DFT results

According to r2SCAN+rVV10, the reaction [C2H3O2]* + TiCl4 → Cl* + [C2H3O2]TiCl3 at a full inhibitor layer of acetic acid (bound by AcOH + OH* → C2H3O2* + H2O; 3.4 per nm²), less one molecule per cell, on a-SiO<sub>2</sub> with an OH site density of 4.1 sites/nm² (in-plane cell area 1.45 nm²) (remark: not checked against measurements; an unconfirmed saddle; one patch of a glass that a learned potential made; the slab has a lower form) has a transition-state energy (relative to the separated reactants) of 0.58 eV and an activation barrier (from the adsorbed state) of 1.44 eV.
At the r2SCAN+rVV10 level, the reaction [C2H3O2]* + Hf(OiPr)4 → OiPr* + [C2H3O2]Hf(OiPr)3 (Hf(OiPr)4 = tetraisopropoxohafnium) at a full inhibitor layer of acetic acid (bound by AcOH + NH2* → C2H3O2* + NH3; 4.3 per nm²), less one molecule per cell, on amorphous Si<sub>3</sub>N<sub>4</sub>, surface groups: 4.3 NH<sub>2</sub>/nm² + 4.3 NH/nm² (in-plane cell area 1.16 nm²) (remark: not checked against measurements; from a constrained structure, not a true saddle; its edge-sharing tetrahedra may be unusually reactive; one patch of a glass that a learned potential made; the slab has a lower form) shows a transition-state energy (relative to the separated reactants) of 0.60 eV.
At the ωB97M-V//r2SCAN+rVV10 level, the reaction O-H* + Ru(EtCp)2 → O-Ru(EtCp)* + EtCpH (Ru(EtCp)2 = bis(ethylcyclopentadienyl)ruthenium) at a full inhibitor layer of bis(dimethylamino)dimethylsilane (bound by SiMe2(NMe2)2 + H* → SiC4H12N* + C2H7N; 1.8 per nm²) on a-Al<sub>2</sub>O<sub>3</sub> with an OH site density of 7.2 sites/nm² (in-plane cell area 1.11 nm²) (remark: not checked against measurements; one patch of a glass that a learned potential made; the slab has a lower form) shows a transition-state energy (relative to the separated reactants) of 2.91 eV, an activation barrier (from the adsorbed state) of 3.72 eV, a shift of the transition-state energy by the inhibitor (inhibited less uninhibited surface, each at its best site) of 1.88 eV, a reaction energy (from the separated reactants to the adsorbed products) of 2.47 eV and a reaction energy (from the separated reactants to the separated products) of 3.13 eV.
At the r2SCAN+rVV10 level, the reaction MoCl5 → MoCl4* + Cl* at a full inhibitor layer of tris(dimethylamino)(methyl)silane (bound by SiMe(NMe2)3 → SiC5H15N2* + C2H6N*; 1.3 per nm²), less one molecule per cell, on W (110), bare (in-plane cell area 1.48 nm²) (remark: not checked against measurements) shows a transition-state energy (relative to the separated reactants) of -6.48 eV, an activation barrier (from the adsorbed state) of 0.43 eV and a shift of the transition-state energy by the inhibitor (inhibited less uninhibited surface, each at its best site) of 0.28 eV.
At the optB88-vdW//r2SCAN+rVV10 level, the reaction [C4H7O2]* + HfCl4 → Cl* + [C4H7O2]HfCl3* at a full inhibitor layer of butanoic acid (bound by nPrCOOH → C4H7O2* + ½ H2; 6.3 per nm²), less one molecule per cell, on Ru (0001), bare (in-plane cell area 1.57 nm²) (remark: not checked against measurements; from a constrained structure, not a true saddle; the top may be a constrained point on the way into the layer) shows a transition-state energy (relative to the separated reactants) of 1.31 eV.
According to optB88-vdW//r2SCAN+rVV10, the reaction Mo(NtBu)2(NMe2)2 → Mo(NtBu)2(NMe2)* + NMe2* (Mo(NtBu)2(NMe2)2 = bis(tert-butylimido)bis(dimethylamido)molybdenum) at a full inhibitor layer of 3-hexyne (bound by hexyne → C6H9* + ½ H2; 3.3 per nm²) on Mo (110), bare (in-plane cell area 1.54 nm²) (remark: not checked against measurements; from a constrained structure, not a true saddle) has a transition-state energy (relative to the separated reactants) of 2.91 eV and a shift of the transition-state energy by the inhibitor (inhibited less uninhibited surface, each at its best site) of 6.93 eV.
At the r2SCAN+rVV10 level, the reaction [C4H9S]* + W(CO)6 → [C4H9S]W(CO)5* + CO at a full inhibitor layer of butanethiol (bound by BuSH → C4H9S* + ½ H2; 5.6 per nm²) on clean TiN(100) surface (in-plane cell area 1.78 nm²) (remark: not checked against measurements; from a constrained structure, not a true saddle; the reference layer relaxed to a lower form) shows a transition-state energy (relative to the separated reactants) of 4.73 eV.
At the optB88-vdW//r2SCAN+rVV10 level, the reaction HfCl4 → HfCl3* + Cl* at a full inhibitor layer of ethanol (bound by EtOH → C2H5O* + ½ H2; 4.7 per nm²) on Cu (111), bare (in-plane cell area 1.48 nm²) (remark: not checked against measurements; includes a rearrangement of the surface; the inhibitors move aside, over an unknown barrier; the top may be a constrained point on the way into the layer) shows a transition-state energy (relative to the separated reactants) of -0.01 eV and a shift of the transition-state energy by the inhibitor (inhibited less uninhibited surface, each at its best site) of 0.69 eV.